monoclinic zirconium oxide [P2_1/c, #14], carbon–strontium complex (C_{O}–Sr_{Zr}), charge +1, spin 1/2, on the O site with 3 Zr at a mean 2.09 Å, about C1 symmetry, nucleus: Sr with 6 O at 2.31 to 2.44 Å and 1 C at 2.54 Å, part of the defect, 2.54 Å from the atom with the most spin / HSE06 hybrid DFT (remark: this charge is never the stable one) / CQ(⁸⁷Sr) 86.8 MHz / asymmetry parameter η 0.40 / atomic spin population (Voronoi partitioning) 0.013 electrons / s-orbital spin population in the atom's PAW sphere -0.001 electrons / atomic p spin population ρp (PAW sphere) 0.001 electrons / d-orbital spin population in the atom's PAW sphere 0.011 electrons